DFT results

[r²SCAN] Al3 Ni2 Ti1 [P4/mmm]: worst-axis resistivity scaling figure of merit ρ_0 × λ = 17.2 ×10⁻¹⁶ Ω m²
[HSE] Rb1 Te3 Tm1 Zn1 [Cmcm] (remark: 4f levels left out): theoretical band gap E_g = 2.09 eV
[r²SCAN] Al4 Pd1 Pt3 Sr2 [P-4m2]: formation energy from the elements = -1.01 eV per atom
[r²SCAN] Co4 Si6 Sr1 [I-42m]: principal component of the electric field gradient at the strontium site = 9.32 ×10²¹ V/m², (V_xx − V_yy)/V_zz at the Sr site = 0.00, magnitude of the Sr quadrupole coupling constant = 68.7 MHz, highest NQR transition frequency for Sr = 11.5 MHz, principal component of the electric field gradient at the cobalt site = -4.01 ×10²¹ V/m², (V_xx − V_yy)/V_zz at the Co site = 0.93
[r²SCAN] O6 Pd1 Te1 Tl1 [P-31c]: ε_2 at 0.5 eV excluding the intraband (Drude) term = 5.7, ε_2 at 0.75 eV excluding the intraband (Drude) term = 11, ε_2 at 1 eV excluding the intraband (Drude) term = 8.1, ε_2 at 1.25 eV excluding the intraband (Drude) term = 7.6, ε_2 at 1.5 eV excluding the intraband (Drude) term = 2.4, ε_2 at 2 eV excluding the intraband (Drude) term = 2.9
[r²SCAN] ordered LiHf0.5Ti0.5IrGe [P-4m2]: ΔE_hull = 4 meV atom⁻¹, cohesion energy = 5.33 eV per atom, density = 11.09 g/cm³, spin-orbit-corrected formation energy per atom = -0.799 eV per atom
[r²SCAN] Mn2PtGa [P4/mmm]: mean net atomic charge of Mn from Bader analysis = 0.68 e, mean net atomic charge of Pt from Bader analysis = -1.44 e, mean net atomic charge of Ga from Bader analysis = 0.09 e
[r2SCAN+U] Ce1 Nb2 O7 Rb2 [Cmcm]: rubidium 4p occupation number per atom = 5.9, rubidium 4p band centre (filled states only, Fermi level at zero) = -13.03 eV, cerium 5d occupation number per atom = 1.1, cerium 5d band centre (filled states only, Fermi level at zero) = -6.26 eV, cerium 4f occupation number per atom = 1.2, cerium 4f band centre (filled states only, Fermi level at zero) = -1.68 eV
[r²SCAN] ordered Zr0.5Ti0.5Au2 [P4/mmm]: real part of the dielectric constant at a wavelength of 633 nm = 6.7, ε″(633 nm) = 21
[r²SCAN] YIr [Pnma]: yttrium 4d occupation number per atom = 1.9, yttrium 4d band centre (filled states only, Fermi level at zero) = -2.22 eV, iridium 5d occupation number per atom = 8.1, iridium 5d band centre (filled states only, Fermi level at zero) = -2.40 eV
[r²SCAN] Mg2Cu3Ga2 [C2/m]: σ_abs/V for a small spherical nanoparticle in water at λ = 400–700 nm = 14 μm²/μm³, σ_abs/V for a small spherical nanoparticle in water at λ = 700–1350 nm = 4.1 μm²/μm³
[HSE] K4PtP2S8 [P-1]: theoretical band gap E_g = 3.21 eV
[r²SCAN] Sc6Hf2Zr [P-6m2]: density = 5.48 g/cm³
[r2SCAN+U] Nb3 O24 P6 W1 [R3]: band-gap shift per unit pressure = 18.0 meV/GPa, theoretical hydrostatic deformation potential of the gap (dE_g/dlnV) = -1.12 eV, theoretical direct-gap volume deformation potential a_V = -1.07 eV, d(log moment)/d(log volume) = 0.04, bulk modulus = 62.2 GPa
[r2SCAN shifted to the HSE06 gap] SrV2SiO8 [P-3]: ordinary refractive index at 589 nm = 2.00, refractive index at 589 nm for light polarized along c = 2.05
[HSE] ordered Ba0.5Sr0.5SbAs [Pm]: theoretical band gap E_g = 0.00 eV
[r²SCAN] C1 Ge1 Ti1 V1 [P-6m2]: mean net atomic charge of Ti from Bader analysis = 1.51 e, mean net atomic charge of V from Bader analysis = 1.29 e, mean net atomic charge of Ge from Bader analysis = -0.91 e, mean net atomic charge of C from Bader analysis = -1.89 e
[r2SCAN+U] Ca2 Fe2 O5 [Fmmm]: nearest-neighbour bond length d(Fe–O) = 1.84 angstrom, nearest-neighbour bond length d(Ca–O) = 2.28 angstrom
[r²SCAN] Pd6AgAl [P4/mmm]: palladium 4d occupation number per atom = 9.4, palladium 4d band centre (filled states only, Fermi level at zero) = -2.58 eV, silver 4d occupation number per atom = 9.8, silver 4d band centre (filled states only, Fermi level at zero) = -4.43 eV, aluminum 3p occupation number per atom = 1.9, aluminum 3p band centre (filled states only, Fermi level at zero) = -3.93 eV
[HSE] Hf1 O8 W2 [P213]: theoretical band gap E_g = 5.46 eV
[r²SCAN] Mg2 Pd7 Sb2 [Imm2], Mössbauer hyperfine parameters of 121Sb: Sb Mössbauer isomer shift with respect to InSb = 1.89 mm/s, nuclear quadrupole coupling constant of antimony = -2.00 mm/s, principal component of the electric field gradient at the antimony site = 4.57 ×10²¹ V/m², (V_xx − V_yy)/V_zz at the Sb site = 0.72
[r2SCAN+rVV10] Tl2ZnCl2F2 [C2/m]: effective electron mass at 11° to the a direction = 0.36 m_e, m_e* perpendicular to that axis = 0.47 m_e
[r²SCAN] Mg8 Pd2 Rh1 [C2/m]: formation energy from the elements = -0.39 eV per atom
[r²SCAN] Ni1 Pd1 Sn1 Y1 [F-43m]: Fermi-level DOS projected onto Y 4d orbitals (per eV per Y atom) = 0.50, Fermi-level DOS projected onto Ni 3d orbitals (per eV per Ni atom) = 0.76, Fermi-level DOS projected onto Pd 4d orbitals (per eV per Pd atom) = 0.30, Fermi-level DOS projected onto Sn 5s orbitals (per eV per Sn atom) = 0.030, Fermi-level DOS projected onto Sn 5p orbitals (per eV per Sn atom) = 0.49